Relaxed structures from a DFT study of an ordered monolayer of the phosphonic acid C11H26NO3P (R-PO(OH)2 → RPO3H* + ½ H2, R = 11-aminoundecyl) on bare Ir(111)

They can include metastable forms, forms that only their symmetry keeps from distorting, and reference structures, such as a clean host or a free molecule. Many lattices were held, and may come from another functional. Learned potentials proposed many of the starting structures, and made any amorphous part.

A slab (11 C, 25 H, 12 Ir, 1 N, 3 O and 1 P atoms), relaxed in rev-vdW-DF2 with the first 6 atoms held:
53
Lattice="-4.0664 -2.3477 0 0 -4.6954 0 0 0 42" pbc="T T F"
Ir -2.711 -3.13 1
Ir 0 -3.13 1
Ir -1.355 -0.783 1
Ir -1.355 -3.913 3.213
Ir -2.711 -1.565 3.213
Ir 0 -1.565 3.213
Ir -2.7 -4.696 5.444
Ir -4.063 -2.356 5.434
Ir -1.353 -2.35 5.427
Ir -2.712 -3.132 7.646
Ir -0.004 -3.134 7.581
Ir -1.35 -0.781 7.648
O -2.733 -3.051 9.821
O -1.305 -0.89 9.793
H -3.52 -4.472 10.2
O -3.773 -5.447 10.344
P -2.458 -1.667 10.423
H -1.144 -2.429 12.22
C -2.108 -1.895 12.179
H -3.369 -3.628 12.453
H -1.952 -5.587 12.613
H -0.061 -4.459 12.945
C -3.172 -2.667 12.96
H -1.757 -3.451 14.388
C -2.735 -2.932 14.401
H -3.915 -4.717 14.679
H -2.557 -1.969 14.918
C -3.722 -3.766 15.21
H -0.631 -0.896 15.258
H -2.25 -4.573 16.574
C -3.233 -4.066 16.627
H -0.316 -3.525 16.897
H -3.05 -3.115 17.163
C -0.127 -2.58 17.44
H -1.108 -2.07 17.506
H -2.706 -5.75 18.778
C -3.687 -5.243 18.846
H -0.776 -4.7 19.108
H -3.499 -4.299 19.391
C -0.578 -3.761 19.658
H -1.556 -3.246 19.731
H -3.181 -2.285 20.991
C -0.076 -4.089 21.063
H -1.293 -1.158 21.331
H -3.918 -5.501 21.607
C -1.072 -4.912 21.872
H -2.031 -4.367 21.94
H -3.741 -3.507 23.232
C -0.603 -0.548 23.285
H -1.901 -2.114 23.608
H -0.335 -4.311 23.813
N -1.68 -1.209 24.035
H -1.377 -1.414 24.991

A slab (11 C, 25 H, 12 Ir, 1 N, 3 O and 1 P atoms), relaxed in rev-vdW-DF2 with the first 6 atoms held:
53
Lattice="-4.0664 -2.3477 0 0 -4.6954 0 0 0 42" pbc="T T F"
Ir -2.711 -3.13 1
Ir 0 -3.13 1
Ir -1.355 -0.783 1
Ir -1.355 -3.913 3.213
Ir -2.711 -1.565 3.213
Ir 0 -1.565 3.213
Ir -2.713 -4.694 5.437
Ir -4.053 -2.344 5.448
Ir -1.351 -2.349 5.42
Ir -4.056 -5.487 7.648
Ir -2.715 -3.142 7.645
Ir -1.347 -0.783 7.585
O -2.637 -3.224 9.779
O -0.051 -3.07 9.844
H -2.494 -5.432 10.2
O -1.52 -1.009 10.311
P -1.395 -2.605 10.414
C -1.464 -2.977 12.177
H -1.436 -4.075 12.275
H -2.473 -2.65 12.489
H -0.307 -1.247 12.786
H -3.488 -5.123 12.892
C -0.411 -2.311 13.065
C -0.803 -2.412 14.539
H -1.805 -1.957 14.661
H -0.923 -3.477 14.819
H -3.727 -3.04 15.178
H -2.92 -4.584 15.48
C -3.907 -4.081 15.51
C -0.377 -1.718 16.94
H -1.37 -1.226 16.941
H -0.557 -2.757 17.278
H -3.336 -2.325 17.589
C -3.543 -3.353 17.946
H -2.559 -3.86 17.993
H -1.08 -5.143 19.278
C -0.091 -0.942 19.342
H -0.295 -1.97 19.7
H -3.093 -6.224 20.009
C -3.3 -2.555 20.37
H -2.313 -3.051 20.451
H -0.884 -4.368 21.66
C -3.95 -2.487 21.75
H -0.064 -1.166 22.12
H -2.991 -5.364 22.438
C -3.126 -6.409 22.774
H -2.11 -2.15 22.838
H -0.733 -3.703 24.096
C -3.756 -6.41 24.161
H -3.791 -2.763 24.528
H -2.039 -5.787 25.114
N -3.022 -5.501 25.06
H -3.394 -5.567 26.011

A slab (11 C, 25 H, 12 Ir, 1 N, 3 O and 1 P atoms), relaxed in rev-vdW-DF2 with the first 6 atoms held:
53
Lattice="-4.0664 -2.3477 0 0 -4.6954 0 0 0 42" pbc="T T F"
Ir -2.711 -3.13 1
Ir 0 -3.13 1
Ir -1.355 -0.783 1
Ir -1.355 -3.913 3.213
Ir -2.711 -1.565 3.213
Ir 0 -1.565 3.213
Ir -2.713 -4.695 5.436
Ir -1.351 -2.35 5.419
Ir -4.052 -2.345 5.446
Ir -4.056 -5.488 7.645
Ir -2.716 -3.143 7.644
Ir -1.346 -0.785 7.585
O -2.635 -3.221 9.786
O -0.048 -3.071 9.837
H -2.486 -5.425 10.192
O -1.512 -1.004 10.293
P -1.388 -2.602 10.411
C -1.43 -2.939 12.181
H -1.388 -4.032 12.317
H -2.433 -2.609 12.503
H -0.238 -1.19 12.612
H -3.45 -5.06 12.883
C -0.363 -2.214 13.006
C -0.748 -2.135 14.484
H -1.739 -1.645 14.557
H -0.886 -3.154 14.893
H -3.63 -2.725 14.883
H -2.851 -4.235 15.37
C -3.826 -3.709 15.35
H -1.244 -5.335 16.74
C -0.259 -1.144 16.779
H -3.183 -6.394 17.15
H -0.442 -2.124 17.26
C -3.382 -2.667 17.647
H -2.402 -3.178 17.717
H -0.842 -4.258 18.978
C -3.922 -2.409 19.053
H -2.8 -5.294 19.41
H -0.047 -1.028 19.558
C -2.998 -6.256 19.921
H -2.016 -2.063 20.01
H -0.486 -3.163 21.229
C -3.556 -5.984 21.318
H -2.506 -4.121 21.674
H -3.718 -2.248 21.841
H -1.654 -5.564 22.246
C -2.654 -5.097 22.17
H -0.164 -2.126 23.516
C -3.2 -4.871 23.573
H -3.256 -5.857 24.082
H -1.389 -4.18 24.265
N -2.371 -3.889 24.295
H -2.632 -3.854 25.284

A slab (22 C, 50 H, 28 Ir, 2 N, 6 O and 2 P atoms), relaxed in rev-vdW-DF2 with the first 14 atoms held:
110
Lattice="-9.4882 -2.3477 0 0 -4.6954 0 0 0 42" pbc="T T F"
Ir -6.777 -5.478 1
Ir -4.066 -5.478 1
Ir -8.133 -3.13 1
Ir -5.422 -3.13 1
Ir -2.711 -3.13 1
Ir 0 -3.13 1
Ir -1.355 -0.783 1
Ir -8.133 -6.261 3.213
Ir -6.777 -3.913 3.213
Ir -4.066 -3.913 3.213
Ir -1.355 -3.913 3.213
Ir -5.422 -1.565 3.213
Ir -2.711 -1.565 3.213
Ir 0 -1.565 3.213
Ir -8.117 -4.689 5.439
Ir -5.417 -4.704 5.449
Ir -2.715 -4.693 5.433
Ir -6.775 -2.349 5.427
Ir -4.06 -2.342 5.448
Ir -1.361 -2.346 5.42
Ir -0.002 -0.002 5.412
Ir -9.48 -5.474 7.569
Ir -5.431 -3.129 7.587
Ir -2.699 -3.122 7.623
Ir -1.328 -0.796 7.605
Ir -6.788 -5.48 7.671
Ir -4.084 -5.484 7.654
Ir -8.151 -3.134 7.653
O -2.615 -3.188 9.725
O -3.934 -5.424 9.8
O -6.765 -5.543 9.868
O -8.383 -2.855 10.044
O -1.408 -0.757 9.952
H -0.441 -0.453 10.138
P -2.747 -4.601 10.29
H -6.185 -4.14 10.299
O -5.906 -3.181 10.53
P -7.125 -2.162 10.584
H -1.524 -2.671 11.925
C -2.83 -4.39 12.071
H -3.792 -3.873 12.239
C -7.33 -6.443 12.337
H -8.157 -5.713 12.392
H -5.784 -4.94 12.476
H -0.732 -4.127 12.542
H -2.887 -5.375 12.564
C -1.667 -3.54 12.594
H -7.666 -2.669 12.851
H -5.225 -1.875 12.859
C -6.069 -5.869 13
H -0.675 -1.276 13.836
C -1.887 -3.057 14.025
H -2.851 -2.514 14.083
H -9.289 -5.037 14.431
C -6.262 -5.568 14.491
H -4.919 -3.881 14.534
C -0.762 -2.149 14.513
H -7.173 -4.954 14.622
H -1.99 -3.922 14.707
H -4.151 -5.41 14.973
H -6.446 -1.814 15.047
C -5.078 -4.817 15.106
H -9.27 -6.893 15.753
C -0.941 -1.668 15.95
H -1.915 -1.151 16.05
H -8.335 -3.601 16.273
C -9.308 -3.088 16.41
H -4.029 -2.687 16.511
C -5.251 -4.468 16.587
H -0.998 -2.542 16.626
H -6.209 -3.93 16.724
H -3.15 -4.138 16.999
C -4.112 -3.603 17.13
H -5.337 -5.396 17.185
H -8.275 -5.527 17.669
C -9.44 -2.647 17.865
H -0.923 -4.483 18.009
H -7.338 -2.246 18.15
C -8.305 -6.426 18.316
H -9.474 -3.539 18.519
H -3.08 -1.396 18.462
C -4.266 -3.203 18.598
H -5.231 -2.677 18.735
H -2.164 -2.827 18.937
C -3.13 -2.305 19.093
H -4.325 -4.108 19.231
H -7.2 -4.211 19.58
C -8.403 -6 19.78
H -9.359 -5.463 19.939
H -6.282 -5.649 20.032
C -7.235 -5.118 20.215
H -2.002 -4.828 20.394
H -8.456 -2.201 20.427
C -3.245 -1.898 20.563
H -4.184 -1.336 20.73
H -1.115 -1.586 20.865
C -2.065 -1.042 21.025
H -3.317 -2.807 21.191
H -6.006 -3.098 21.488
C -7.288 -4.704 21.682
H -8.224 -4.136 21.875
N -6.068 -3.96 22.039
H -7.332 -5.609 22.315
H -0.859 -3.713 22.352
C -2.145 -0.628 22.489
H -3.087 -4.759 22.653
N -0.928 -4.59 22.878
H -6.099 -3.67 23.02
H -2.205 -1.533 23.121
H -0.963 -4.33 23.866

A slab (22 C, 50 H, 28 Ir, 2 N, 6 O and 2 P atoms), relaxed in rev-vdW-DF2 with the first 14 atoms held:
110
Lattice="-9.4882 -2.3477 0 0 -4.6954 0 0 0 42" pbc="T T F"
Ir -6.777 -5.478 1
Ir -4.066 -5.478 1
Ir -8.133 -3.13 1
Ir -5.422 -3.13 1
Ir -2.711 -3.13 1
Ir 0 -3.13 1
Ir -1.355 -0.783 1
Ir -8.133 -6.261 3.213
Ir -6.777 -3.913 3.213
Ir -4.066 -3.913 3.213
Ir -1.355 -3.913 3.213
Ir -5.422 -1.565 3.213
Ir -2.711 -1.565 3.213
Ir 0 -1.565 3.213
Ir -9.473 -7.038 5.447
Ir -8.132 -4.696 5.437
Ir -2.718 -4.697 5.402
Ir -4.077 -2.347 5.431
Ir -1.351 -2.347 5.4
Ir -5.412 -4.688 5.47
Ir -6.777 -2.352 5.452
Ir -6.781 -5.471 7.592
Ir -2.702 -3.136 7.57
Ir -0.039 -3.13 7.637
Ir -1.382 -0.776 7.566
Ir -4.045 -5.475 7.669
Ir -8.143 -3.126 7.666
Ir -5.43 -3.122 7.684
O -0.31 -2.952 9.729
O -3.802 -5.623 9.83
O -8.232 -3.219 9.824
O -5.494 -2.897 9.828
H -3.377 -4.159 10.445
H -7.678 -6.439 10.452
P -8.727 -4.518 10.497
P -4.346 -2.189 10.556
O -7.507 -5.5 10.794
O -3.186 -3.241 10.837
H -0.747 -0.953 11.794
H -5.505 -5.401 11.938
C -9.437 -4.017 12.068
C -4.858 -1.567 12.169
H -1.212 -3.405 12.264
H -6.352 -3.101 12.509
H -8.675 -3.448 12.631
H -3.944 -1.174 12.654
C -0.526 -2.819 12.898
C -5.593 -2.546 13.091
H -9.203 -5.842 13.225
H -4.888 -3.301 13.486
H -6.98 -5.758 13.812
H -2.035 -1.547 13.76
C -1.287 -2.286 14.109
C -6.274 -1.799 14.243
H -2.68 -3.932 14.274
H -7.741 -3.336 14.675
H -5.518 -5.9 14.794
H -0.595 -1.721 14.764
C -2 -3.355 14.932
C -7.018 -2.703 15.227
H -1.265 -4.082 15.328
H -6.304 -3.406 15.698
H -3.518 -2.01 15.669
H -8.478 -5.921 15.841
C -2.795 -2.741 16.082
H -4.218 -4.357 16.323
C -7.76 -1.923 16.315
H -2.108 -2.15 16.72
H -9.221 -3.458 16.755
H -7.041 -5.98 16.865
C -3.543 -3.745 16.954
C -8.501 -2.821 17.307
H -2.823 -4.456 17.406
H -5.062 -2.347 17.601
H -7.782 -3.52 17.776
H -0.484 -3.706 17.928
C -4.346 -3.058 18.057
C -9.251 -6.751 18.398
H -5.806 -4.627 18.384
H -3.66 -2.437 18.667
H -1.202 -1.27 18.788
H -8.539 -6.115 18.96
C -5.093 -4.019 18.977
H -4.375 -4.742 19.411
C -0.507 -0.629 19.367
H -6.587 -2.615 19.692
H -9.274 -3.669 19.844
H -1.969 -3.847 19.969
C -5.83 -3.307 20.111
C -1.3 -4.588 20.448
H -7.289 -4.844 20.597
H -5.112 -2.668 20.663
H -2.803 -1.435 20.657
C -6.478 -4.277 21.097
H -0.607 -4.003 21.084
C -2.138 -0.839 21.309
H -5.733 -5.028 21.414
H -3.625 -4.061 21.842
H -1.478 -1.57 21.815
H -7.925 -2.995 22.074
C -3.013 -4.829 22.344
C -7.021 -3.587 22.345
H -6.271 -2.869 22.719
N -3.927 -1.087 22.985
H -7.925 -5.293 23.079
H -2.363 -4.279 23.062
N -7.268 -4.578 23.408
H -4.697 -5.315 23.474
H -3.435 -1.676 23.662
H -7.693 -4.138 24.227

A slab (22 C, 50 H, 28 Ir, 2 N, 6 O and 2 P atoms), relaxed in rev-vdW-DF2 with the first 14 atoms held:
110
Lattice="-9.4882 -2.3477 0 0 -4.6954 0 0 0 42" pbc="T T F"
Ir -6.777 -5.478 1
Ir -4.066 -5.478 1
Ir -8.133 -3.13 1
Ir -5.422 -3.13 1
Ir -2.711 -3.13 1
Ir 0 -3.13 1
Ir -1.355 -0.783 1
Ir -8.133 -6.261 3.213
Ir -6.777 -3.913 3.213
Ir -4.066 -3.913 3.213
Ir -1.355 -3.913 3.213
Ir -5.422 -1.565 3.213
Ir -2.711 -1.565 3.213
Ir 0 -1.565 3.213
Ir -5.428 -4.699 5.407
Ir -2.699 -4.692 5.449
Ir -6.788 -2.346 5.432
Ir -4.063 -2.349 5.404
Ir -1.356 -2.348 5.441
Ir -0.002 -0.006 5.445
Ir -8.127 -4.693 5.455
Ir -4.094 -5.474 7.581
Ir -5.411 -3.138 7.568
Ir -0.007 -3.131 7.589
Ir -6.754 -5.479 7.658
Ir -8.134 -3.127 7.662
Ir -2.742 -3.126 7.65
Ir -1.359 -0.783 7.664
O -6.579 -5.64 9.794
O -8.087 -3.056 9.833
O -2.903 -3.007 9.822
O -1.323 -0.942 9.812
H -8.782 -4.496 10.308
H -3.515 -4.423 10.257
P -7.718 -6.399 10.474
O -9.012 -5.458 10.537
O -3.781 -5.386 10.452
P -2.51 -1.655 10.459
H -6.386 -2.72 12.152
H -1.241 -2.63 12.187
C -7.271 -2.059 12.193
C -2.158 -2.017 12.188
H -3.598 -3.638 12.268
H -8.707 -3.649 12.484
H -6.95 -5.8 12.653
H -1.93 -1.065 12.701
H -9.304 -6.749 12.948
C -3.314 -2.757 12.87
H -4.207 -2.106 12.897
C -8.413 -2.71 12.985
H -4.234 -4.978 14.196
H -2.023 -3.795 14.263
C -2.975 -3.228 14.282
C -8.068 -3.018 14.446
H -7.15 -3.636 14.483
H -9.41 -4.699 14.6
H -5.033 -3.545 14.846
C -4.079 -4.107 14.862
H -2.795 -2.359 14.943
H -7.829 -2.079 14.987
H -0.642 -0.817 15.095
C -9.2 -3.764 15.158
H -4.99 -1.705 16.134
H -2.835 -5.117 16.318
C -3.811 -4.593 16.282
C -8.923 -4.113 16.622
H -0.666 -3.542 16.648
H -5.883 -4.997 16.721
H -7.967 -4.666 16.694
C -4.909 -5.518 16.798
H -3.708 -3.724 16.959
H -8.783 -3.186 17.211
C -0.548 -2.615 17.243
H -1.513 -2.079 17.151
H -5.861 -3.105 18.067
C -4.703 -1.284 18.237
H -3.721 -1.791 18.324
H -6.784 -1.709 18.624
H -1.482 -4.81 18.657
C -0.321 -2.986 18.709
C -5.807 -2.218 18.728
H -8.833 -5.845 18.818
H -4.642 -5.098 18.902
H -2.406 -3.387 19.135
C -1.425 -3.886 19.265
H -0.245 -2.066 19.321
H -6.789 -4.498 19.987
C -5.629 -2.668 20.176
H -4.644 -3.168 20.278
C -6.733 -3.612 20.645
H -7.705 -3.089 20.554
H -2.441 -1.371 20.63
C -1.248 -4.262 20.737
H -5.598 -1.785 20.839
H -0.272 -0.067 20.878
H -3.349 -4.639 21.127
C -2.379 -5.152 21.252
H -1.196 -3.34 21.348
C -6.557 -4.075 22.087
H -5.595 -4.607 22.203
H -8.532 -4.541 22.443
N -7.626 -5.02 22.454
H -3.577 -2.424 22.592
H -6.512 -3.179 22.742
C -2.235 -0.857 22.716
H -1.284 -1.424 22.845
N -3.427 -1.588 23.164
H -2.141 -4.644 23.338
H -7.488 -5.362 23.408
H -3.33 -1.902 24.132

A slab (22 C, 50 H, 28 Ir, 2 N, 6 O and 2 P atoms), relaxed in rev-vdW-DF2 with the first 14 atoms held:
110
Lattice="-9.4882 -2.3477 0 0 -4.6954 0 0 0 42" pbc="T T F"
Ir -6.777 -5.478 1
Ir -4.066 -5.478 1
Ir -8.133 -3.13 1
Ir -5.422 -3.13 1
Ir -2.711 -3.13 1
Ir 0 -3.13 1
Ir -1.355 -0.783 1
Ir -8.133 -6.261 3.213
Ir -6.777 -3.913 3.213
Ir -4.066 -3.913 3.213
Ir -1.355 -3.913 3.213
Ir -5.422 -1.565 3.213
Ir -2.711 -1.565 3.213
Ir 0 -1.565 3.213
Ir -8.116 -4.698 5.417
Ir -6.763 -2.343 5.449
Ir -1.36 -2.342 5.416
Ir -0.002 -0.004 5.403
Ir -5.42 -4.692 5.454
Ir -2.714 -4.706 5.455
Ir -4.074 -2.344 5.455
Ir -8.16 -3.132 7.577
Ir -5.427 -3.123 7.645
Ir -2.678 -3.127 7.593
Ir -0.004 -3.134 7.583
Ir -6.833 -5.488 7.656
Ir -4.035 -5.483 7.655
Ir -1.335 -0.791 7.681
O -5.456 -3.224 9.738
O -6.786 -5.427 9.771
O -4.194 -5.42 9.793
O -1.089 -0.702 9.898
P -5.515 -4.688 10.238
H -0.62 -3.898 10.396
H -3.467 -1.821 10.39
O -2.752 -2.479 10.808
O -0.319 -3.038 10.852
P -1.326 -1.836 10.902
C -5.487 -4.574 12.038
H -4.635 -3.902 12.243
H -6.403 -4.028 12.327
H -4.542 -1.795 12.411
H -1.881 -4.962 12.527
C -1.118 -1.066 12.517
H -0.136 -0.56 12.522
H -6.267 -1.756 12.803
C -5.334 -5.862 12.851
H -8.932 -5.498 13.451
H -1.956 -2.837 13.474
C -1.27 -2.005 13.722
C -9.435 -4.912 14.243
C -4.963 -5.535 14.3
H -4.073 -4.875 14.282
H -8.756 -4.069 14.48
H -1.763 -1.452 14.542
H -3.906 -2.685 14.682
H -5.768 -4.931 14.764
C -4.644 -2.038 15.19
H -0.815 -4.269 15.256
H -5.545 -2.662 15.336
H -7.793 -2.185 15.392
C -0.154 -3.412 15.496
C -8.354 -6.276 16.13
H -0.707 -2.812 16.247
H -7.699 -5.419 16.382
H -3.234 -0.909 16.365
C -4.081 -1.601 16.543
H -2.862 -3.352 16.904
H -4.842 -5.696 17.079
H -9.255 -3.275 17.135
H -6.747 -3.502 17.359
C -8.612 -2.408 17.389
C -3.599 -2.733 17.45
H -4.438 -3.407 17.698
H -9.198 -6.494 18.105
C -7.341 -2.901 18.075
H -6.706 -2.032 18.34
H -2.139 -1.511 18.471
C -2.963 -2.203 18.736
H -8.236 -4.607 19.06
H -1.679 -3.898 19.131
C -7.617 -3.728 19.328
H -3.705 -1.586 19.278
H -5.743 -4.812 19.355
C -2.42 -3.281 19.674
C -6.354 -4.199 20.048
H -3.233 -3.972 19.965
H -8.231 -3.13 20.03
H -5.733 -3.322 20.313
H -1.029 -1.927 20.619
C -1.769 -2.691 20.925
H -7.31 -5.867 21.047
H -0.281 -4.228 21.242
C -6.668 -5.004 21.307
H -4.831 -1.445 21.349
H -2.536 -2.146 21.511
C -1.075 -3.716 21.821
C -5.435 -5.521 22.037
H -7.248 -4.367 22.001
H -1.788 -4.503 22.13
H -4.799 -4.656 22.329
H -9.335 -4.547 22.738
C -0.44 -3.073 23.062
N -5.835 -1.676 23.168
H -8.312 -6.688 23.323
H -5.017 -2.064 23.644
H -1.238 -2.671 23.713
N -9.063 -6.269 23.881
H -6.35 -5.824 23.865
H -0.097 -4.687 24.312

A slab (22 C, 50 H, 28 Ir, 2 N, 6 O and 2 P atoms), relaxed in rev-vdW-DF2 with the first 14 atoms held:
110
Lattice="-9.4882 -2.3477 0 0 -4.6954 0 0 0 42" pbc="T T F"
Ir -6.777 -5.478 1
Ir -4.066 -5.478 1
Ir -8.133 -3.13 1
Ir -5.422 -3.13 1
Ir -2.711 -3.13 1
Ir 0 -3.13 1
Ir -1.355 -0.783 1
Ir -8.133 -6.261 3.213
Ir -6.777 -3.913 3.213
Ir -4.066 -3.913 3.213
Ir -1.355 -3.913 3.213
Ir -5.422 -1.565 3.213
Ir -2.711 -1.565 3.213
Ir 0 -1.565 3.213
Ir -8.13 -4.702 5.399
Ir -5.41 -4.697 5.431
Ir -0.012 -4.697 5.404
Ir -6.762 -2.348 5.407
Ir -1.367 -2.348 5.426
Ir -2.715 -4.69 5.483
Ir -4.065 -2.345 5.488
Ir -9.445 -5.478 7.588
Ir -6.814 -5.481 7.602
Ir -8.127 -3.133 7.558
Ir -5.456 -3.125 7.649
Ir -1.325 -0.773 7.617
Ir -4.072 -5.47 7.677
Ir -2.714 -3.122 7.667
O -1.093 -0.873 9.768
O -4.129 -5.344 9.863
O -5.684 -3.259 9.88
O -2.635 -2.982 9.853
H -0.397 -4.188 10.034
O -0.104 -3.207 10.045
O -6.666 -5.587 10.126
H -6.394 -1.878 10.126
P -1.389 -2.268 10.347
P -5.372 -4.665 10.419
H -9.452 -2.715 11.969
C -1.36 -2.028 12.129
C -5.357 -4.582 12.232
H -8.698 -4.253 12.388
H -4.163 -2.79 12.357
H -2.268 -1.455 12.382
H -6.343 -4.153 12.495
H -5.362 -5.623 12.607
H -1.437 -3.009 12.627
C -0.099 -1.277 12.58
H -3.268 -4.268 12.68
C -4.233 -3.765 12.871
H -8.444 -6.139 13.809
C -0.166 -0.872 14.049
H -1.117 -0.334 14.232
H -7.538 -2.869 14.325
C -4.432 -3.554 14.379
H -5.399 -3.041 14.545
C -8.492 -2.328 14.475
H -3.218 -1.772 14.482
H -0.205 -1.771 14.694
H -4.521 -4.535 14.888
H -2.346 -3.252 14.879
C -3.314 -2.732 15.024
H -7.439 -4.754 15.717
C -8.6 -6.571 15.928
H -0.083 -3.71 16.076
H -6.499 -6.16 16.224
C -7.47 -5.648 16.371
C -3.499 -2.433 16.514
H -2.306 -0.633 16.472
H -8.631 -2.762 16.589
H -4.466 -1.919 16.671
H -1.402 -2.079 16.921
H -3.565 -3.379 17.086
C -2.371 -1.562 17.072
H -6.439 -3.396 17.653
C -7.599 -5.215 17.829
H -8.575 -4.707 17.971
H -5.504 -4.805 18.161
C -6.477 -4.294 18.3
H -1.352 -4.069 18.409
H -7.635 -6.112 18.477
C -2.514 -1.192 18.549
H -3.484 -5.383 18.718
H -0.41 -0.792 18.866
C -1.382 -4.982 19.035
H -2.548 -2.112 19.164
H -5.444 -2.051 19.579
C -6.621 -3.87 19.761
H -7.6 -3.364 19.889
H -4.537 -3.474 20.129
C -5.503 -2.943 20.23
H -0.292 -2.787 20.309
H -6.649 -4.765 20.407
C -1.488 -4.581 20.506
H -2.456 -4.074 20.682
H -8.859 -6.557 20.8
C -0.333 -3.687 20.954
H -1.516 -0.797 21.135
C -5.669 -2.49 21.676
H -6.626 -1.95 21.799
H -3.691 -2.042 22.048
N -4.592 -1.553 22.045
H -8.573 -4.038 22.2
H -5.717 -3.39 22.325
C -0.418 -3.254 22.413
H -1.362 -2.684 22.567
N -8.698 -4.861 22.796
H -4.736 -1.203 22.996
H -0.486 -4.149 23.059
H -8.758 -4.524 23.759

A slab (11 C, 25 H, 16 Ir, 1 N, 3 O and 1 P atoms), relaxed in rev-vdW-DF2 with the first 8 atoms held:
57
Lattice="-5.4218 0 0 0 -4.6954 0 0 0 42" pbc="T T F"
Ir -2.711 -3.13 1
Ir 0 -3.13 1
Ir -4.066 -0.783 1
Ir -1.355 -0.783 1
Ir -4.066 -3.913 3.213
Ir -1.355 -3.913 3.213
Ir -2.711 -1.565 3.213
Ir 0 -1.565 3.213
Ir -5.417 -4.694 5.419
Ir -4.06 -2.342 5.437
Ir -1.361 -2.346 5.417
Ir -2.723 -4.685 5.457
Ir -0.012 -3.134 7.587
Ir -1.339 -0.777 7.582
Ir -2.684 -3.127 7.657
Ir -4.078 -0.777 7.654
O -2.548 -2.925 9.794
O -4.162 -0.883 9.824
H -4.725 -4.151 10.351
P -3.716 -2.213 10.482
O -4.972 -3.191 10.581
H -1.93 -0.175 11.615
C -3.288 -1.792 12.177
H -1.133 -1.655 12.171
C -1.993 -0.989 12.362
H -4.156 -1.22 12.553
H -3.255 -2.73 12.757
H -0.26 -3.789 13.354
C -1.932 -0.407 13.779
H -2.733 -4.348 13.893
C -0.589 -4.478 14.157
H -5.246 -0.581 14.218
H -2.177 -1.2 14.513
H -4.243 -2.601 15.147
H -1.341 -2.887 15.417
C -0.633 -3.733 15.493
C -4.691 -3.218 15.952
H -4.004 -4.075 16.094
H -1.05 -4.402 16.271
H -2.899 -1.323 16.887
H -5.41 -1.52 17.083
C -4.747 -2.393 17.239
C -3.372 -1.911 17.699
H -2.71 -2.784 17.86
H -5.216 -2.987 18.047
H -1.579 -4.663 18.589
H -4.075 -0.192 18.811
C -3.41 -1.063 18.971
C -2.025 -0.578 19.398
H -1.355 -1.447 19.543
H -3.873 -1.658 19.784
H -2.747 -3.594 20.555
C -2.045 -4.44 20.674
N -0.709 -3.881 20.946
H -0.017 -4.635 20.989
H -2.438 -0.373 21.505
H -0.691 -3.41 21.854

A slab (11 C, 25 H, 16 Ir, 1 N, 3 O and 1 P atoms), relaxed in rev-vdW-DF2 with the first 8 atoms held:
57
Lattice="-5.4218 0 0 0 -4.6954 0 0 0 42" pbc="T T F"
Ir -2.711 -3.13 1
Ir 0 -3.13 1
Ir -4.066 -0.783 1
Ir -1.355 -0.783 1
Ir -4.066 -3.913 3.213
Ir -1.355 -3.913 3.213
Ir -2.711 -1.565 3.213
Ir 0 -1.565 3.213
Ir -4.074 -2.342 5.437
Ir -1.35 -2.347 5.416
Ir -2.717 0 5.42
Ir -5.41 -4.685 5.457
Ir -2.701 -3.136 7.587
Ir -1.373 -0.778 7.583
Ir -0.027 -3.127 7.655
Ir -4.054 -0.779 7.66
O -0.176 -2.928 9.78
O -3.976 -0.89 9.843
H -3.432 -4.154 10.386
P -4.445 -2.215 10.494
O -3.198 -3.196 10.636
H -0.625 -0.01 11.584
H -1.64 -1.413 11.919
C -4.948 -1.802 12.17
C -0.743 -0.871 12.268
H -4.062 -1.338 12.639
H -5.123 -2.75 12.709
H -2.016 -3.264 13.255
H -3.043 -4.635 13.648
C -0.922 -0.386 13.71
C -2.1 -4.132 13.934
H -5.413 -4.574 14.033
H -1.024 -1.26 14.383
H -3.342 -1.865 14.985
C -2.198 -3.661 15.386
H -4.326 -3.268 15.407
H -1.261 -3.139 15.662
C -3.386 -2.74 15.661
H -2.255 -4.542 16.055
H -4.644 -0.492 16.704
C -3.457 -2.257 17.11
H -0.167 -1.912 17.153
H -2.526 -1.709 17.354
C -4.66 -1.359 17.393
H -3.479 -3.131 17.789
H -0.553 -3.841 18.372
C -4.734 -0.856 18.837
H -1.459 -0.565 18.901
C -0.539 -4.678 19.099
H -3.817 -0.28 19.071
H -4.735 -1.716 19.532
H -1.88 -2.561 19.997
C -0.609 -4.104 20.518
H -5.097 -3.547 20.728
N -1.742 -3.21 20.777
H -2.61 -3.742 20.882
H -0.65 -0.23 21.254

A slab (11 C, 25 H, 16 Ir, 1 N, 3 O and 1 P atoms), relaxed in rev-vdW-DF2 with the first 8 atoms held:
57
Lattice="-5.4218 0 0 0 -4.6954 0 0 0 42" pbc="T T F"
Ir -2.711 -3.13 1
Ir 0 -3.13 1
Ir -4.066 -0.783 1
Ir -1.355 -0.783 1
Ir -4.066 -3.913 3.213
Ir -1.355 -3.913 3.213
Ir -2.711 -1.565 3.213
Ir 0 -1.565 3.213
Ir -5.414 -4.692 5.438
Ir -1.349 -2.35 5.42
Ir -2.714 -0.002 5.415
Ir -4.077 -2.343 5.456
Ir -2.691 -3.126 7.589
Ir -4.045 -0.776 7.648
Ir -1.361 -0.79 7.579
Ir -0.019 -3.131 7.664
O -0.155 -3.335 9.823
O -3.946 -0.665 9.81
H -3.397 -2.089 10.294
P -4.384 -4.033 10.478
O -3.135 -3.044 10.53
C -4.726 -4.491 12.194
H -2.884 -0.942 12.212
H -0.059 -0.603 12.159
H -5.184 -3.629 12.712
C -3.433 -0.26 12.886
H -2.771 -4.084 13.036
H -1.791 -2.072 14.014
H -4.318 -1.85 14.065
C -3.643 -0.986 14.216
C -2.309 -1.47 14.788
H -4.151 -0.322 14.943
H -1.654 -0.596 14.976
H -0.538 -3.325 15.776
H -3.064 -3.184 15.875
C -2.421 -2.303 16.064
C -1.058 -2.766 16.581
H -0.424 -1.881 16.787
H -2.937 -1.717 16.851
H -4.655 -4.63 17.52
H -1.757 -4.532 17.621
C -1.132 -3.643 17.83
C -5.18 -4.089 18.333
H -4.559 -3.198 18.547
H -1.659 -3.092 18.635
H -3.313 -1.219 19.245
H -0.427 -1.182 19.347
C -5.239 -0.286 19.573
C -3.859 -0.72 20.071
H -3.26 -4.528 20.347
H -0.352 -4.454 20.387
H -4.54 -2.547 21.006
H -2.041 -2.481 20.976
C -3.916 -1.673 21.269
N -2.623 -2.163 21.757
H -4.424 -1.176 22.114
H -2.106 -1.41 22.218
